formula	system	method	remark	result
wurtzite ZnO with 50% Mg on the cation sublattice	(0001) film at +2% biaxial strain, one quasi-random Zn24Mg24O48 cell	GGA-PBEsol	not checked against measurements	piezoelectrically stiffened longitudinal sound velocity along the c axis 6.36 km s⁻¹
hydrolytic cleavage of the indium–phosphorus bond of the InP model compound In(OH)2(H2O)-PH2 by H2O in an aqueous medium	1 further explicit water, in pure water, hydrolysis	PBE0-D3(BJ)/SMD//B3LYP-D4	this method missed its lab check; includes the metal's uptake of water; the metal may hold too few waters	G_rel of the reactant complex (RC) at 25 °C, with the infinitely separated reactants set to zero -2.3 kJ/mol; Gibbs energy of the first transition state relative to the separated reactants (3 H transfers, 25 °C) 79.3 kJ/mol; free energy of the intermediate with respect to the isolated reactants at 25 °C (bond unbroken, no new group on the metal center except water) 43.6 kJ/mol; ΔG of the product complex vs. separated reactants (25 °C) 50.9 kJ/mol
amorphous Ga2O3	O atom (bonded to 3 Ga; 3.74 Å from the defect) at an O vacancy (charge +2; the missing O was bonded to 3 Ga; nearest metals Ga at 1.9 Å, Ga at 2.1 Å, Ga at 2.3 Å, Ga at 3.0 Å and Ga at 3.1 Å)	LAK on r2SCAN geometries	such values missed their lab check; a learned potential made the glass; includes a lasting rearrangement of the glass	¹⁷O QCC (C_Q) 5.03 MHz
the aqueous cleavage of the Si-O bond of Si(OH)3-OSiH3 (a cluster model of SiO2) by acid hydrolysis with H3O⁺	2 further explicit waters, etchant at 1 mol/L, associative path	LC-ωPBE-D3(BJ)/SMD//B3LYP-D4	this method missed its lab check; the change with temperature is unreliable; probably too high, as the hydronium must stay beside the bond	log10 of the pseudo-first-order Eyring rate constant per bond in s⁻¹ at 80 °C and 1 mol/L etchant -0.7; log10 of the pseudo-first-order Eyring rate constant per bond in s⁻¹ at 160 °C and 1 mol/L etchant 0.2
gaseous APTES⁺	doublet, cation of: (3-aminopropyl)triethoxysilane	ωB97X-D3(BJ)	-	r(C–Si) 1.864 Å; minimum Si-O bond length 1.611 Å; maximum Si–O bond length 1.661 Å; minimum C-O bond length 1.436 Å; maximum C–O bond length 1.446 Å
the reaction CH3O* → HCHO* + H* on Mo/Si-terminated tetragonal MoSi2(110)	-	harmonic transition-state theory on rev-vdW-DF2	this method missed its lab check on barriers	log10 k_fwd (s⁻¹) at 200 °C 2.0; log10 k_fwd (s⁻¹) at 300 °C 3.6; log10 k_fwd (s⁻¹) at 400 °C 4.8; log10(k_rev/s⁻¹) at 300 °C, per site at unit coverages 3.4
amorphous InGaZnO4 of low density (4.75 g/cm³)	O atom (bonded to 1 In and 2 Ga; 3.26 Å from the defect) at interstitial H (charge +1; as a hydroxyl; nearest metals Ga at 2.6 Å, In at 2.8 Å, Ga at 2.9 Å, Zn at 3.0 Å and Zn at 3.4 Å)	r²SCAN	not checked against measurements; a learned potential made the glass; without the cell's charged background, about 0.2 eV higher per unit of positive charge; with the core hole its sign may differ	initial-state O 1s core-level binding energy shift relative to the O average in the defect-free film -0.04 eV; initial-state contribution to the O 1s binding energy shift, referenced to the same atom with no defect present 0.11 eV
thermal ALD of Rh on Rh(211) from alternating pulses of (η5-C5H5)Rh(CO)2 and N2H4	doses: 10 Pa for 2 s then 100 Pa for 10 s, with 5 s purges	a mean-field microkinetic model on RPBE//rev-vdW-DF2 (worse than guessing on published processes)	this model missed its lab check; every site acts as a step edge in the model; the precursor already loosens a ligand as it lands; the model has no sink for the precursor's carbon, so any that stays limits growth	onset temperature of the ALD window in a scan from 50 to 400 °C 300 °C
the reaction CH3C(O)O* + O* → CH2C(O)O* + OH* on Co(0001)	-	rev-vdW-DF2	-	r(C···H) of the scissile bond in the transition structure 1.71 Å; d_TS(H-O), forming bond 1.07 Å; magnitude of the TS imaginary frequency with the slab atoms held fixed 137 1/cm; net Bader charge on the adsorbate in the activated complex -1.65 e; ZPE correction to E_a,fwd -0.11 eV
amorphous In-Ga-Zn-O (In:Ga:Zn = 1:1:4)	O atom (bonded to 1 Ga and 3 Zn; 3.05 Å from the defect) at an O vacancy (charge 0; the missing O was bonded to 4 Zn; nearest metals Zn at 1.7 Å, Zn at 1.9 Å, Zn at 1.9 Å, Zn at 3.0 Å and In at 3.4 Å)	r²SCAN	such values missed their lab check; a learned potential made the glass	¹⁷O QCC (C_Q) -1.48 MHz; asymmetry parameter η of the electric field gradient tensor 0.54
reaction SiOCH(CH2N(CH3)2)(CH3)* → dmap* + Si* on Ni/Si-terminated NiSi(111)	dmap: 1-dimethylamino-2-propoxide	rev-vdW-DF2	this method missed its lab check; a lower path, on which other bonds change too, may exist; a much lower path may exist	energy barrier for the surface reaction from the adsorbed initial state 1.16 eV
hydroxylated monoclinic ZrO2(-111), with 4.5 bridging OH per nm²	reaction O-H* + Ru(EtCp)2 → O-Ru(EtCp)* + EtCpH (Ru(EtCp)2 = bis(ethylcyclopentadienyl)ruthenium) at a full inhibitor layer of aniline (bound by aniline + OH* → C6H6N* + H2O; 2.3 per nm²), less one molecule per cell,, 1.33 nm² cell	HSE06-D3(BJ)//r2SCAN+rVV10	not checked against measurements; the separated products may be too high	energy of the separated products relative to the separated reactants 1.29 eV